{"compound": "Ag₃Bi₂Cu₃Sn₂", "space_group": "Pm", "method": "r²SCAN-L", "computed bandgap energy [eV]": 0.00}